{"formula": "CoPtNi", "sg": "P3m1", "xc": "SCAN", "density of states N(E) averaged over approximately EF ± 0.4 eV [states/eV per atom]": 0.901, "spin polarization around the Fermi energy [%]": -66.50, "maximum spin magnetic moment on a single atom [μB]": 1.984}